Calculated properties

aluminum nitride (AlN), sulfur–zirconium complex (SN–ZrAl), charge 0, spin 1, about C3v symmetry, nucleus: Al with 4 N at 1.87 to 1.96 Å, 2.76 Å from the atom with the most spin, mean of 3 alike | DD-PBE0 on HSE06 geometries (remark: the isotropic part lacks core polarization) | ²⁷Al isotropic hyperfine coupling constant: 1.56 MHz | ²⁷Al anisotropic hyperfine constant b (A∥ = a + 2b): 0.64 MHz
alpha-Al2O3 in R-3c, interstitial Mo, charge +1, spin 1/2, about Ci symmetry, nucleus: Al with 6 O at 1.83 to 2.00 Å, 2.85 Å from the atom with the most spin, mean of 2 alike | r2SCAN on HSE06 geometries (remark: the isotropic part lacks core polarization) | ²⁷Al isotropic hyperfine coupling constant: 4.88 MHz | ²⁷Al anisotropic hyperfine constant b (A∥ = a + 2b): 0.53 MHz